Calculated properties

DFT-HSE06 predicts that Ag migration by the interstitial mechanism in C (Fd-3m) (path: the lowest for long-range travel, charge +1) has a diffusion energy barrier of 3.83 eV.

DFT-HSE06 gives wurtzite-type AlN with zinc substituted on 16.7% and germanium on 16.7% of the cation sites (stress-free, one quasi-random Al32Zn8Ge8N48 cell) (remark: the same calculation in r2SCAN+rVV10 missed its lab check) a squared thickness-mode coupling factor k_t² of 3.7 %.

r²SCAN+rVV10 predicts that the reaction Ga(CH3)2* → GaCH3* + CH3* (decomposition of an adsorbed fragment; the group's CH3 moves to a surface Ga atom that is two bonds from its site, and its Ga atom bonds to a surface As atom that is bonded to its site) at a threefold atom at the trench's edge and the dimer atom that it bears (Ga-CH3 and As-Ga(CH3)2) on β2 phase of the otherwise clean GaAs(001)-(2×4) surface (2.55 nm² cell) (remark: this method missed its lab check on barriers; the surface rearranged as it relaxed) has a forward reaction barrier, Ea,fwd of 1.20 eV and a ΔE‡_rev of 0.85 eV.

DLPNO-CCSD(T)/CBS//B3LYP-D4 plus ωB97M-V/SMD solvation predicts that the aqueous cleavage of the Si-N bond of Si(NH2)2F-NHSiH3 (a cluster model of silicon nitride) by F⁻ (2 further explicit waters, etchant at 1 mol/L, associative path) (remark: this method missed its lab check; the change with temperature is unreliable; ωB97M-V's Si-N barriers are far below those from measured etch rates) has a log10 of the reaction rate per bond in 1/s from the Eyring equation at 80 °C with 1 M etchant of -0.3.

r²SCAN+rVV10 predicts that a shorted capacitor of wurtzite AlN (0001) between N-ended HfN(111) electrodes (8 cation planes thick, rock-salt HfN strained to fit the film, abrupt single-domain model, planes counted from the interface that the polarization points away from) (remark: not checked against measurements) has an out-of-plane polar displacement of cations relative to anions in cation layer 7 of 0.61 angstrom and an out-of-plane polar displacement of cations relative to anions in cation layer 8 of 0.61 angstrom.

scalar-relativistic LDA predicts that a pair of neutral Ca and Sb atoms in vacuum (lowest electronic state found, relative to the separate atoms) (remark: not checked against measurements) has a pair potential V(r) at r = 0.25 Å of 10473.4 eV, a pair potential V(r) at r = 0.3 Å of 6863.6 eV, a pair potential V(r) at r = 0.35 Å of 4625.7 eV, a pair potential V(r) at r = 0.4 Å of 3246.8 eV, a pair potential V(r) at r = 0.45 Å of 2357.0 eV and a pair potential V(r) at r = 0.5 Å of 1763.5 eV.

RPBE on rescaled rev-vdW-DF2 geometries gives subsurface interstitial H under the Si-terminated MnP-type RhSi(011) surface (axes b < a < c, 1.3 H atoms/nm², most stable site up to 2.15 Å deep) (remark: the same calculation in rev-vdW-DF2 missed its lab check on pure metals) an absorption energy of H relative to ½ H2(g) (negative = exothermic) of 0.69 eV and an E − E(H on surface) of 0.80 eV.

DFT-r2SCAN predicts that the Mn-N pair (Mn on Al's site and interstitial N) in Al (Fm-3m) (108-site supercell, 4.33 Å apart, sharing 1 host neighbour, N beside 4 Al) has a d_min(N-Al) of 1.85 angstrom.